[transition-state theory on r2SCAN+rVV10] bond-switch-generated a-SiO₂ of normal density, one Cl2 molecule, at one cell's bottleneck, in a ring of 7 Si and 7 O atoms, centred 2.54 Å from the nearest atom of the undisturbed glass, closest contact Cl to O 2.61 Å (remark: not checked against measurements; the glass is a bond-switching model; uncertain by an order of magnitude or more; a real film may be far more permeable): log₁₀ gas permeability in mol·m/(m²·s·Pa), that cell, dilute limit, 200 °C = -30.5, log₁₀ gas permeability in mol·m/(m²·s·Pa), that cell, dilute limit, 400 °C = -26.2, log₁₀ gas permeability in mol·m/(m²·s·Pa), that cell, dilute limit, 900 °C = -21.8
[r2SCAN+rVV10] fluorine-terminated rutile GeO₂(110), terminal F 5.6 nm⁻², bridging F 5.6 nm⁻², etch step *GeF + *O + HF(g) + HF(g) → *GeF-F + *O-H + HF(g) (HF splitting its H-F bond over GeF and O, with a second HF as the proton's relay), in-plane cell area of 1.07 nm² (remark: other bonds change too; sensitive to the slab's thickness; charges from the smooth valence density): net atomic charge of the reacting O in the TS from Bader analysis = -1.26 e, net atomic charge of the reacting Ge in the TS from Bader analysis = 2.56 e
[rev-vdW-DF2] Ni in place of one Si atom 5.0 Å below the Si/Ti-terminated TiSi(210) surface, axes b < c < a (remark: this method missed its lab check on pure metals): substitutional defect formation energy E_f (μ_Ni from ferromagnetic bulk Ni, μ_Si from bulk Si) = 0.86 eV
[r2SCAN with semicore states] amorphous 3:1:1 indium-gallium-zinc oxide, In atom (bonded to 5 O at 2.03 to 2.35 Å), defect-free, melt-quenched sample 8 (remark: such values missed their lab check, which had only other elements; a learned potential made the glass): nuclear quadrupole interaction constant C_Q(¹¹⁵In) = 318 MHz
[r2SCAN+rVV10] amorphous Si₃₀B₈O₇₂ (borosilicate glass, 4 B : 15 Si), reaction B-O + H2 → B-H + H-O of one molecule with one B-O bond, at one 1.37 Å bond of the attacked BO3 unit, selected for low transition-state energy, the leaving O bridging 1 B and 1 Si at an angle of 125° (remark: not checked against measurements; the glass is a bond-switching model): energy of the pre-reaction complex relative to the gas-phase molecule and the bare glass = -0.07 eV
[LAK on r2SCAN geometries] amorphous 2:3:1 indium-gallium-zinc oxide, 102 O atoms, defect-free, melt-quenched sample 4 (remark: such values missed their lab check; a learned potential made the glass): mean absolute C_Q(¹⁷O) (all sites) = 4.07 MHz, mean absolute ¹⁷O quadrupolar coupling constant C_Q over the 72 sites coordinated by 3 metal atoms = 4.63 MHz, mean absolute ¹⁷O quadrupolar coupling constant C_Q over the 29 sites coordinated by 4 metal atoms = 2.65 MHz
[transition-state theory on PBEsol with r2SCAN+rVV10's prefactor] niobium adatom on silver (100) (remark: the same calculation in r2SCAN+rVV10 missed its lab check on barriers; the prefactor is assumed, and may be tenfold off): single-path rate of place exchange between adatom and surface atom at 25 °C = 7200 s⁻¹, single-path rate of place exchange between adatom and surface atom at 100 °C = 380000 s⁻¹, single-path rate of place exchange between adatom and surface atom at 250 °C = 3.6e+07 s⁻¹, single-path rate of place exchange between adatom and surface atom at 400 °C = 4.4e+08 s⁻¹
[r2SCAN ΔSCF on HSE06 geometries] a-HfO₂-coated a-InGa₃Zn₂O₈, O atom (bonded to 2 Ga at 1.81 to 1.89 Å and 1 Zn at 1.92 Å; 3.8 Å from the defect's centre; 5.7 Å into the amorphous InGa3Zn2O8 from the other interface) at an O vacancy with added 2 H (charge +2; 5.9 Å into the amorphous InGa3Zn2O8 from the interface) in a stack (remark: atoms' shifts narrowly missed their lab check; one small model of the interface; includes a wider rearrangement of the stack; atoms move off their sites; the passivant doesn't stay bonded at the defect): ΔBE(O 1s) vs. the interior mean of defect-free amorphous InGa₃Zn₂O₈ = -0.46 eV